First-principles data

formula & system & method & remark & result \\
\hline
amorphous Zn2SiO4 & reaction Zn-O + CH3OH → Zn-OCH3 + H-O of one molecule with one Zn-O bond, at one 1.97 Å bond picked as typical, with the attacked Zn bonded to 4 O, and the leaving O to 1 Si and 2 Zn at angles of 117° and 130° to the bond, before the molecule comes & r²SCAN+rVV10 & a learned potential made the glass & Bader charge of the attacked Zn 1.36 e; Bader charge of the leaving O -1.46 e \\
InGaZnO₄ glass & reaction Zn-O + HBr → Zn-Br + H-O of one molecule with one Zn-O bond, at one 2.05 Å bond picked for a low transition state, with the attacked Zn bonded to 4 O, and the leaving O to 2 Ga and 2 Zn at angles of 99°, 113° and 126° to the bond, in the product & r²SCAN+rVV10 & a learned potential made the glass; other bonds change too; the molecule falls apart with no barrier & Bader charge of the attacked Zn 1.24 e; Bader charge of the leaving O -1.30 e; Bader charge of the molecule's Br -0.58 e; Bader charge of the transferred H 0.60 e \\